At the HSE06 level, an intermetallic Ca₂Zn₃Al(101̄0) slab (No. 194) (4.8 Å slab) shows a calculated E_gap of 0.00 eV.
At the MS0 level, a neutral Cu-on-Au antisite (site 1 of 3) in Sr2Au4CuSi3 (P-4m2) (30-atom cell, from the pure elements) (remark: doubtful: it includes the strain energy of another functional's geometry) shows a formation energy of 0.67 eV.